Calculated properties

HSE06 on r2SCAN+rVV10 geometries run on Ga-substituted Al0.67Sc0.33N in the rocksalt structure (Ga cation-site fraction 8.33%), stress-free, Al28Sc16Ga4N48 SQS supercell, one configuration (remark: this method missed its lab check) finished: calculated band gap Eg (counting any defect levels) = 2.62 eV
r2SCAN run on monoclinic (P21/c) ZrO2 with Gd on 6.25% and Si on 3.12% of cation sites and compensating vacancies on 1.56% of O sites, stress-free, Zr29Gd2SiO63 SQS supercell, one configuration (remark: not checked against measurements; 4f levels left out) finished: calculated band gap Eg (counting any defect levels) = 4.25 eV
HSE06 on r2SCAN+rVV10 geometries run on monoclinic HfO2, space group P21/c, +2% biaxial strain relative to the polar phase's (001) plane, lowest-energy orientation for this phase (remark: not checked against measurements) finished: calculated band gap Eg = 5.71 eV
DD-PBE0 on r2SCAN+rVV10 geometries run on SrTiO3 perovskite (2 In_Ti + 1 O vacancy per 4 f.u.), lowest-energy arrangement identified, zero stress, space group Cm (No. 8) (remark: not checked against measurements) finished: calculated band gap Eg = 4.75 eV
HSE06 on r2SCAN+rVV10 geometries run on stack of α-In2Se3 (fourfold side down), α-In2Se3 (fourfold side down) and α-In2Se3 (fourfold side up) (bottom to top) in AbBcA BaAcB AcBbA stacking, stacking written from the bottom layer up, anion sites capitalized (remark: not checked against measurements) finished: calculated band gap Eg = 0.16 eV
PBEsol run on wurtzite-type AlN with zinc substituted on 16.7% and zirconium on 16.7% of the cation sites, (0001) film, +2% epitaxial strain, one Al32Zn8Zr8N48 SQS supercell (remark: the same calculation in HSE06 missed its lab check) finished: calculated band gap Eg (counting any defect levels) = 1.77 eV
HSE06 on r2SCAN+rVV10 geometries run on In-doped antipolar orthorhombic Pbca ZrO2 with 12.5% In on the cation sites and 3.12% charge-compensating O vacancies on the O sites, stress-free, Zr28In4O62 SQS supercell, one configuration (remark: not checked against measurements) finished: calculated band gap Eg (counting any defect levels) = 5.15 eV
HSE06 on r2SCAN+rVV10 geometries run on tetragonal (P42/nmc) Hf0.5Zr0.5O2 with Al on 18.8% of the cation sites and compensating vacancies on 4.69% of the O sites, stress-free, one quasi-random Hf13Zr13Al6O61 cell (remark: not checked against measurements; the tetragonal cell is distorted, and is tetragonal only on average) finished: calculated band gap Eg (counting any defect levels) = 5.39 eV
r2SCAN+rVV10 run on centrosymmetric orthorhombic (Pbcn) HfO2 with Ge dopants on 37.5% of the metal sites, stress-free, Hf20Ge12O64 SQS supercell, one configuration (remark: not checked against measurements) finished: calculated band gap Eg (counting any defect levels) = 3.73 eV
PBEsol run on wurtzite GaN with Ca on 12.5% of the cation sites and Hf on 12.5% of the cation sites, stress-free, one quasi-random Ga36Ca6Hf6N48 cell (remark: the same calculation in HSE06 missed its lab check) finished: calculated band gap Eg (counting any defect levels) = 1.18 eV
HSE06 on r2SCAN+rVV10 geometries run on Y-substituted polar orthorhombic HfO2 with Y on 6.25% of cation sites and 1.56% of the O sites vacant to compensate it, (001) film, +3% epitaxial strain, one Hf30Y2O63 SQS supercell (remark: not checked against measurements) finished: calculated band gap Eg (counting any defect levels) = 4.99 eV
PBEsol run on zb-AlN:Gd with Gd on 33.3% of cation sites, stress-free, Al32Gd16N48 SQS supercell, one configuration (remark: the same calculation in HSE06 missed its lab check; 4f levels left out) finished: calculated band gap Eg (counting any defect levels) = 2.45 eV
HSE06 on r2SCAN+rVV10 geometries run on rutile polymorph of TiO2, (111) film at 50% of the full misfit strain on WO2, space group C2/c (remark: not checked against measurements) finished: calculated band gap Eg = 3.50 eV
r2SCAN+rVV10 run on rutile TiO2 with 2 Ba for Ti and 2 O vacancies in 8 formula units, lowest arrangement found, stress-free, space group C2 (remark: not checked against measurements; the rutile cell is probably only metastable; the rutile cell is partly reconstructed; functionals give different space groups; the structure is a saddle, not a minimum) finished: calculated band gap Eg = 3.43 eV
HSE06 on r2SCAN+rVV10 geometries run on Al0.83Sc0.17N (wurtzite), In content 2.08% of cation sites, zero stress, one Al39Sc8InN48 SQS supercell, best unconstrained minimum-energy path found for switching 48 f.u. finished: calculated band gap Eg (at the transition state) = 4.41 eV
LDA run on La-doped antipolar orthorhombic Pbca Hf0.5Zr0.5O2 with 6.25% La on the cation sites and 1.56% charge-compensating O vacancies on the O sites, epitaxial constraint: polar phase (111), biaxial strain -1%, orientation of lowest energy for this phase, 1 SQS, Hf15Zr15La2O63 (remark: not checked against measurements) finished: calculated band gap Eg (counting any defect levels) = 3.51 eV
LDA run on antipolar orthorhombic (Pbca) ZrO2 with Mg on 3.12% of the cation sites and compensating vacancies on 1.56% of the O sites, clamped to the polar phase's (001) plane at +3% biaxial strain, in its own lowest orientation, one quasi-random Zr31MgO63 cell (remark: not checked against measurements) finished: calculated band gap Eg (counting any defect levels) = 3.59 eV
HSE06 on r2SCAN+rVV10 geometries run on polar orthorhombic (Pca21) Hf0.5Zr0.5O2 with Y on 6.25% of the cation sites and Ta on 6.25% of the cation sites, (001) film, +2% epitaxial strain, one Hf14Zr14Y2Ta2O64 SQS supercell (remark: not checked against measurements) finished: calculated band gap Eg (counting any defect levels) = 5.32 eV
r2SCAN+rVV10 run on 3-layer stack of BN in Ab Ca Ac stacking, stacking written from the bottom layer up, anion sites capitalized (remark: not checked against measurements) finished: calculated band gap Eg = 4.98 eV
PBEsol run on Gd-doped, O-deficient anatase TiO2 (2 Gd_Ti + 1 V_O in 12 f.u.), lowest-energy config. found, stress σ = 0, s.g. P1 (remark: not checked against measurements; the anatase cell is partly reconstructed; 4f levels left out) finished: calculated band gap Eg = 2.63 eV
LDA run on tetragonal (P42/nmc) ZrO2 with Ni on 3.12% of the cation sites and compensating vacancies on 1.56% of the O sites, stress-free, one quasi-random Zr31NiO63 cell (remark: not checked against measurements) finished: calculated band gap Eg (counting any defect levels) = 1.20 eV
LDA run on tetragonal (P42/nmc) ZrO2 with Ce on 6.25% of the cation sites, clamped to the polar phase's (001) plane at -2% biaxial strain, in its own lowest orientation, one quasi-random Zr30Ce2O64 cell (remark: not checked against measurements) finished: calculated band gap Eg (counting any defect levels) = 2.57 eV
HSE06 run on tetragonal (P42/nmc) HfO2 with Ti on 6.25% of the cation sites, stress-free, one quasi-random Hf30Ti2O64 cell (remark: not checked against measurements; the tetragonal cell is distorted, and is tetragonal only on average) finished: calculated band gap Eg (counting any defect levels) = 5.24 eV
PBEsol run on wurtzite-type ZnO with lithium substituted on 8.33% and scandium on 8.33% of the cation sites, stress-free, Zn40Li4Sc4O48 SQS supercell, one configuration (remark: the same calculation in HSE06 missed its lab check) finished: calculated band gap Eg (counting any defect levels) = 1.02 eV
DD-PBE0 on r2SCAN+rVV10 geometries run on SrHfO3 perovskite (1 Ca_Hf + 1 O vacancy per 8 f.u.), lowest-energy config. found, stress σ = 0, s.g. P1 (remark: not checked against measurements) finished: calculated band gap Eg = 4.74 eV
HSE06 on r2SCAN+rVV10 geometries run on Gd-substituted polar orthorhombic ZrO2 with Gd on 6.25% of cation sites and 1.56% of the O sites vacant to compensate it, (001) film with εxx = εyy = -2% in the film plane, one Zr30Gd2O63 SQS supercell, homogeneous reversal, former spacer layers carrying the polarization afterwards and former polar layers acting as spacers (remark: 4f levels left out) finished: calculated band gap Eg (at the transition state) = 5.40 eV
r2SCAN run on non-polar orthorhombic (Pbcn) HfO2 with Al on 6.25% of the cation sites and compensating vacancies on 1.56% of the O sites, with the dopants filling adjacent cation planes in turn, normal to the polar phase's c axis, stress-free, Hf30Al2O63 cell (remark: not checked against measurements) finished: calculated band gap Eg (counting any defect levels) = 4.66 eV
LDA run on monoclinic Hf0.5Zr0.5O2, space group P21/c, doped with cobalt (3.12% of cation sites) and containing 1.56% compensating oxygen vacancies, stress-free, Zr16Hf15CoO63 SQS supercell, one configuration (remark: not checked against measurements) finished: calculated band gap Eg (counting any defect levels) = 0.55 eV
HSE06 on r2SCAN+rVV10 geometries run on tetragonal (P42/nmc) ZrO2 with Ba on 3.12% of the cation sites and compensating vacancies on 1.56% of the O sites, clamped to the polar phase's (111) plane at +3% biaxial strain, in its own lowest orientation, one quasi-random Zr31BaO63 cell (remark: not checked against measurements; the tetragonal cell is distorted, and is tetragonal only on average) finished: calculated band gap Eg (counting any defect levels) = 5.24 eV
r2SCAN+rVV10 run on 180° ferroelectric domain wall parallel to (010) in the polar orthorhombic (Pca2_1) phase of ZrO2, tetragonal motif and polar-layer registry both preserved, strains εaa = -1.5% and εbb = 0% transverse to the polarization (remark: not checked against measurements) finished: calculated band gap Eg (of a single domain, on the supercell's k-mesh) = 4.42 eV, calculated band gap Eg (with the walls, on the supercell's k-mesh) = 4.41 eV, upward shift of the valence band top from its single-domain position = 0.04 eV, conduction band edge relative to a single domain's = 0.03 eV
r2SCAN run on GaN (wurtzite), In content 8.33% of cation sites, (0001) film, +2% epitaxial strain, one Ga44In4N48 SQS supercell (remark: the same calculation in HSE06 missed its lab check) finished: calculated band gap Eg (counting any defect levels) = 1.83 eV
HSE06 on r2SCAN+rVV10 geometries run on monolayer GaSe-type AlS on a polar monolayer of CuInP2S6, √3×√3 on 1×1 cells, rotated by 30°, the polar layer strained to fit, the polar layer's dipole towards GaSe-type AlS, which lies on its side with the Cu (remark: not checked against measurements) finished: calculated band gap Eg = 2.60 eV